DFT results

According to ωB97M-V/SMD//B3LYP-D4, aq. H<sub>2</sub>O<sub>2</sub> oxidation of In(OH)<sub>2</sub>(H<sub>2</sub>O)-AsH<sub>2</sub> (In-As bond, InAs cluster model) (3 extra explicit H2O, [etchant] = 1 M, multistep oxidation pathway) (remark: this method missed its lab check; the change with temperature is unreliable; B3LYP-D4 and ωB97M-V disagree, so the saddle may be misplaced; probably too high, as this functional overestimates saddles with a long O-O bond; the metal has fewer neighbors than in many solids, so may react far more easily than its film; the metal may hold too few waters; ωB97M-V's barriers on metals are below measured ones) has a Gibbs free energy of activation ΔG‡ at 80 °C for the greatest climb from the reactants or any previously reached minimum of 128.1 kJ mol⁻¹ and a decadic logarithm of the Eyring–Polanyi rate per bond in s⁻¹ at 80 °C with etchant at 1 mol dm⁻³ of -6.1. At the ωB97M-V/SMD//B3LYP-D4 level, aqueous W-O scission with H<sub>2</sub>SO<sub>4</sub> as the etching species (WO<sub>2</sub>(OH)-OWO<sub>2</sub>OH cluster for WO<sub>3</sub>) (reactants plus 3 explicit H2O, preformed etchant complex conc. 1 M, incoming group attaches to the metal first) (remark: this method missed its lab check; the change with temperature is unreliable; a lower path may exist; the metal has fewer neighbors than in many solids, so may react far more easily than its film; the metal may hold too few waters; ωB97M-V's barriers on metals are below measured ones; forms with a further bridge, which can be much lower, were left out) shows a Gibbs free energy of activation ΔG‡ at 80 °C for the greatest climb from the reactants or any previously reached minimum of 49.3 kJ mol⁻¹, a log10 of the pseudo-first-order Eyring rate constant per bond in s⁻¹ at 80 °C and 1 mol/L preassociated etchant of 5.6, a Gibbs free energy of activation ΔG‡ at 160 °C for the greatest climb from the reactants or any previously reached minimum of 53.8 kJ mol⁻¹ and a log10 of the pseudo-first-order Eyring rate constant per bond in s⁻¹ at 160 °C and 1 mol/L preassociated etchant of 6.5. According to ωB97M-V/SMD//B3LYP-D4, OH⁻-mediated Ti–O bond scission in the TiO<sub>2</sub> model cluster TiF<sub>3</sub>-OTi(OH)<sub>3</sub> in water (hydrolytic pathway, 1 M etchant, 3 added explicit waters) (remark: this method missed its lab check; the change with temperature is unreliable; the metal has fewer neighbors than in many solids, so may react far more easily than its film; the metal may hold too few waters; ωB97M-V's barriers on metals are below measured ones; forms with a further bridge, which can be much lower, were left out) has a Gibbs free energy of activation ΔG‡ at 80 °C for the greatest climb from the reactants or any previously reached minimum of 44.2 kJ mol⁻¹ and a decadic logarithm of the Eyring–Polanyi rate per bond in s⁻¹ at 80 °C with etchant at 1 mol dm⁻³ of 6.3. According to ωB97M-V/SMD//B3LYP-D4, the aqueous cleavage of the Si-N bond of Si(OH)3-N(SiH3)2 (a cluster model of silicon nitride) by water (helped by NH4⁺) (3 extra explicit H2O, [etchant] = 1 M, associative pathway) (remark: this method missed its lab check; the change with temperature is unreliable; ωB97M-V's Si-N barriers are far below those from measured etch rates) has a Gibbs free energy of activation ΔG‡ at 80 °C for the greatest climb from the reactants or any previously reached minimum of 111.8 kJ mol⁻¹ and a decadic logarithm of the Eyring–Polanyi rate per bond in s⁻¹ at 80 °C with etchant at 1 mol dm⁻³ of -3.7. According to ωB97M-V/SMD//B3LYP-D4, the scission of the Si–O bond in the borosilicate glass model cluster Si(OH)<sub>3</sub>-OB(OH)<sub>2</sub> by aqueous OH⁻ (3 extra explicit H2O, [etchant] = 1 M, associative pathway) (remark: this method missed its lab check; the change with temperature is unreliable) has a Gibbs free energy of activation ΔG‡ at 80 °C for the greatest climb from the reactants or any previously reached minimum of 57.5 kJ mol⁻¹ and a decadic logarithm of the Eyring–Polanyi rate per bond in s⁻¹ at 80 °C with etchant at 1 mol dm⁻³ of 4.4. At the ωB97M-V/SMD//B3LYP-D4 level, the aqueous-phase attack of the H<sub>2</sub>F<sub>3</sub>⁻ ion that cleaves the Si–N bond of Si(NH<sub>2</sub>)<sub>2</sub>F-NHSiH<sub>3</sub> (a cluster representing silicon nitride) (3 extra explicit H2O, [etchant] = 1 M, associative pathway) (remark: this method missed its lab check; the change with temperature is unreliable; probably overstates the barrier, as another protonated group would leave first; ωB97M-V's Si-N barriers are far below those from measured etch rates) shows a Gibbs free energy of activation ΔG‡ at 80 °C for the greatest climb from the reactants or any previously reached minimum of 45.8 kJ mol⁻¹ and a decadic logarithm of the Eyring–Polanyi rate per bond in s⁻¹ at 80 °C with etchant at 1 mol dm⁻³ of 6.1. At the ωB97M-V/SMD//B3LYP-D4 level, F⁻-induced Si–Si bond scission in the silicon model cluster SiH<sub>2</sub>(OH)–SiH<sub>2</sub>OH in water (3 extra explicit H2O, [etchant] = 1 M, associative pathway) (remark: this method missed its lab check; the change with temperature is unreliable) shows a Gibbs free energy of activation ΔG‡ at 80 °C for the greatest climb from the reactants or any previously reached minimum of 73.9 kJ mol⁻¹ and a decadic logarithm of the Eyring–Polanyi rate per bond in s⁻¹ at 80 °C with etchant at 1 mol dm⁻³ of 1.9. At the ωB97M-V/SMD//B3LYP-D4 level, the aqueous cleavage of the Si-C bond of Si(OH)3-CH2OH (a cluster model of a low-k film, as made or after a plasma) by OH⁻ (3 further explicit waters, etchant at 1 mol/L, associative path) (remark: this method missed its lab check; the change with temperature is unreliable) shows a Gibbs free energy of activation ΔG‡ at 80 °C for the greatest climb from the reactants or any previously reached minimum of 114.8 kJ mol⁻¹ and a decadic logarithm of the Eyring–Polanyi rate per bond in s⁻¹ at 80 °C with etchant at 1 mol dm⁻³ of -4.1.